DFT results

When adsorbed SiF2 on the Mo–Si-terminated t-MoSi2(110) surface (t = tetragonal) is calculated with detailed balance with unit sticking on RPBE//rev-vdW-DF2 (remark: the same calculation in rev-vdW-DF2 missed its lab check on binding energies), the log10 of the rate constant for desorption in s⁻¹ at 200 °C is -0.6, the log10 of the rate constant for desorption in s⁻¹ at 300 °C is 2.3 and the log10 of the rate constant for desorption in s⁻¹ at 400 °C is 4.3.

We ran detailed balance with unit sticking on rev-vdW-DF2 on Ru(EtCp)2 adsorbed on Al/Ru-terminated RuAl(110) (remark: this method missed its lab check on binding energies) and found that its log10 of the rate constant for desorption in s⁻¹ at 200 °C is 4.1, its log10 of the rate constant for desorption in s⁻¹ at 300 °C is 6.5 and its log10 of the rate constant for desorption in s⁻¹ at 400 °C is 8.2.

We ran detailed balance with unit sticking on RPBE//rev-vdW-DF2 on adsorbed CH3OH on the Al-terminated ZrAl3(110) slab in the D0₂₃ structure (remark: the same calculation in rev-vdW-DF2 missed its lab check on binding energies) and found that its log10 of the rate constant for desorption in s⁻¹ at 200 °C is 13.1, its log10 of the rate constant for desorption in s⁻¹ at 300 °C is 13.6 and its log10 of the rate constant for desorption in s⁻¹ at 400 °C is 13.9.

We ran detailed balance with unit sticking on r²SCAN+rVV10//rev-vdW-DF2 on SiBrI3 adsorbed on C49 TiSi2(021) with Si termination (a < c < b setting) (remark: the same calculation in rev-vdW-DF2 missed its lab check on binding energies; some starts fell apart, so it may be short-lived) and found that its log10 of the rate constant for desorption in s⁻¹ at 200 °C is 11.9, its log10 of the rate constant for desorption in s⁻¹ at 300 °C is 12.8 and its log10 of the rate constant for desorption in s⁻¹ at 400 °C is 13.4.

We ran detailed balance with unit sticking on rev-vdW-DF2 on Ni(acac)2 adsorbed on Ni/Si-terminated NiSi(010) (axes b < a < c) (acac: acetylacetonate) (remark: this method missed its lab check on binding energies) and found that its log10 of the rate constant for desorption in s⁻¹ at 200 °C is -20.8, its log10 of the rate constant for desorption in s⁻¹ at 300 °C is -13.8 and its log10 of the rate constant for desorption in s⁻¹ at 400 °C is -9.0.

When AlH2I adsorbed on the Al-terminated NiAl(100) surface is calculated with detailed balance with unit sticking on RPBE//rev-vdW-DF2 (remark: the same calculation in rev-vdW-DF2 missed its lab check on binding energies), the log10 of the rate constant for desorption in s⁻¹ at 200 °C is -4.3, the log10 of the rate constant for desorption in s⁻¹ at 300 °C is -0.5 and the log10 of the rate constant for desorption in s⁻¹ at 400 °C is 2.1.

We ran detailed balance with unit sticking on RPBE//rev-vdW-DF2 on CHCCHCHCCH on Rh(100) (remark: the same calculation in rev-vdW-DF2 missed its lab check on binding energies) and found that its log10 of the rate constant for desorption in s⁻¹ at 200 °C is -29.5, its log10 of the rate constant for desorption in s⁻¹ at 300 °C is -20.7 and its log10 of the rate constant for desorption in s⁻¹ at 400 °C is -14.5.

We ran detailed balance with unit sticking on r²SCAN+rVV10//rev-vdW-DF2 on CO on Ir(100) (remark: the same calculation in rev-vdW-DF2 missed its lab check on binding energies) and found that its log10 of the rate constant for desorption in s⁻¹ at 200 °C is -10.0, its log10 of the rate constant for desorption in s⁻¹ at 300 °C is -5.6 and its log10 of the rate constant for desorption in s⁻¹ at 400 °C is -2.5.

We ran detailed balance with unit sticking on optB88-vdW//rev-vdW-DF2 on Co(iPr-dad)2 adsorbed on Co/Si-terminated CoSi2(110) (iPr-dad: 1,4-diisopropyl-1,4-diazabutadiene) (remark: the same calculation in rev-vdW-DF2 missed its lab check on binding energies) and found that its log10 of the rate constant for desorption in s⁻¹ at 200 °C is 1.6, its log10 of the rate constant for desorption in s⁻¹ at 300 °C is 4.9 and its log10 of the rate constant for desorption in s⁻¹ at 400 °C is 7.1.

When Al(N(CH3)2)2Cp adsorbed on Al/Cu-terminated η2-CuAl(001) (axes b < c < a) is calculated with detailed balance with unit sticking on optB88-vdW//rev-vdW-DF2 (remark: the same calculation in rev-vdW-DF2 missed its lab check on binding energies; an adsorbate's ring lies on the surface, and has nearly left its metal), the log10 of the rate constant for desorption in s⁻¹ at 200 °C is -13.5, the log10 of the rate constant for desorption in s⁻¹ at 300 °C is -7.3 and the log10 of the rate constant for desorption in s⁻¹ at 400 °C is -2.9.

When cyclo[C(CH3)(SiH3)CHCHCHCH] adsorbed on Si-terminated HfSi(210) (axes b < c < a) is calculated with detailed balance with unit sticking on optB88-vdW//rev-vdW-DF2 (remark: the same calculation in rev-vdW-DF2 missed its lab check on binding energies), the log10 of the rate constant for desorption in s⁻¹ at 200 °C is -1.6, the log10 of the rate constant for desorption in s⁻¹ at 300 °C is 1.9 and the log10 of the rate constant for desorption in s⁻¹ at 400 °C is 4.3.